{"formula": "Y2CuAu", "sg": "Fm-3m", "xc": "DFT-LDA", "E_form [eV/atom]": -0.59}
{"formula": "KTlPb2Br6", "sg": "R3", "xc": "SOGGA", "E_form [eV/atom]": -1.13}
{"formula": "LaBiO2Te", "sg": "I4mm", "xc": "DFT-LDA", "E_form [eV/atom]": -2.19}
{"formula": "Hf4AlN2Te", "sg": "P-6m2", "xc": "HSE06 hybrid DFT", "remark": "doubtful: it includes the strain energy of another functional's geometry", "E_form [eV/atom]": -1.04}
{"formula": "SrMg5P4", "sg": "P-3m1", "xc": "r2SCAN+SOC", "E_form [eV/atom]": -0.96}
{"formula": "ZnIn4P4Se", "sg": "R3m", "xc": "PET-OMat-S (machine-learned potential)", "E_form [eV/atom]": -0.32}
{"formula": "Lu2C3N6", "sg": "C2/m", "xc": "GGA-PBEsol", "E_form [eV/atom]": -0.80}
{"formula": "Ge3Si", "sg": "Pmma", "xc": "r2SCAN meta-GGA", "E_form [eV/atom]": 0.01}
{"formula": "ordered Si0.125Ge0.875", "sg": "I-42m", "xc": "GGA-PBEsol", "E_form [eV/atom]": 0.00}
{"formula": "ordered Ca0.5Sr0.5F", "sg": "R-3m", "xc": "GGA-PBEsol", "E_form [eV/atom]": -2.80}
{"formula": "MoPt", "sg": "Pmma", "xc": "HSE06 hybrid DFT", "remark": "doubtful: it includes the strain energy of another functional's geometry", "E_form [eV/atom]": -0.37}
{"formula": "ordered W0.5Mo0.5Ge0.25Si1.75", "sg": "P4mm", "xc": "PET-MAD-S 1.6 (machine-learned potential)", "E_form [eV/atom]": -0.33}
{"formula": "V2Zn5In", "sg": "C222", "xc": "PET-OMat-S (machine-learned potential)", "E_form [eV/atom]": 0.16}
{"formula": "GaAl2P3", "sg": "C222", "xc": "GGA-PBEsol", "E_form [eV/atom]": -0.52}
{"formula": "ordered AgIn2.5Al0.5", "sg": "I4/mmm", "xc": "MACE-MPA-0 (machine-learned potential)", "E_form [eV/atom]": 0.09}
{"formula": "In5Sb3Se3", "sg": "Pmm2", "xc": "HSE06 hybrid DFT", "E_form [eV/atom]": -0.38}
{"formula": "BeZn2STeSe", "sg": "C2", "xc": "PET-OMAD-S (machine-learned potential)", "E_form [eV/atom]": -0.61}
{"formula": "BaPbTi3O8", "sg": "Cm", "xc": "DFT-LDA", "remark": "doubtful: it includes the strain energy of another functional's geometry", "E_form [eV/atom]": -3.07}
{"formula": "CuHfP2", "sg": "P4/nmm", "xc": "MACE-MPA-0 (machine-learned potential)", "E_form [eV/atom]": -0.74}
{"formula": "Sn5C3", "sg": "R3m", "xc": "mBEEF", "remark": "doubtful: it includes the strain energy of another functional's geometry", "E_form [eV/atom]": 0.69}
{"formula": "C15 LaNi2", "sg": "Fd-3m", "xc": "RPA@PBEsol", "remark": "doubtful: it includes the strain energy of another functional's geometry", "E_form [eV/atom]": -0.23, "measured": "LaNi2 (phase not stated): formation enthalpy = -59.9 kJ/mol"}
{"formula": "Si2CGe", "sg": "Fmm2", "xc": "BEEF-vdW", "E_form [eV/atom]": 0.36}
{"formula": "K2Ca2IBr5", "sg": "Amm2", "xc": "HSE06 hybrid DFT", "E_form [eV/atom]": -2.09}
{"formula": "Ge2Si", "sg": "P-62m", "xc": "HSE06 hybrid DFT", "remark": "doubtful: it includes the strain energy of another functional's geometry", "E_form [eV/atom]": 0.54}
{"formula": "W4Ru", "sg": "I4/m", "xc": "PET-OMAD-S (machine-learned potential)", "E_form [eV/atom]": 0.11}
{"formula": "Ta2NbC2N", "sg": "Cm", "xc": "HSE06 hybrid DFT", "E_form [eV/atom]": -0.61}
{"formula": "La3CSb", "sg": "Pm-3m", "xc": "GGA-PBEsol", "E_form [eV/atom]": -0.58}
{"formula": "ScAg5Si", "sg": "P4/mmm", "xc": "HSE06 hybrid DFT", "remark": "doubtful: it includes the strain energy of another functional's geometry", "E_form [eV/atom]": 0.08}
{"formula": "BeZn4Se5", "sg": "I-4", "xc": "PET-OMat-S+D3(BJ) (machine-learned potential)", "E_form [eV/atom]": -0.68}
{"formula": "BaPtSnGe2", "sg": "I4mm", "xc": "MACE-MPA-0 (machine-learned potential)", "E_form [eV/atom]": -0.63}
{"formula": "In2SnBi2", "sg": "C2/m", "xc": "optB86b-vdW", "remark": "doubtful: it includes the strain energy of another functional's geometry", "E_form [eV/atom]": 0.02}
{"formula": "ordered AlAs0.75Sb0.25", "sg": "Pmm2", "xc": "MS1", "E_form [eV/atom]": -0.50}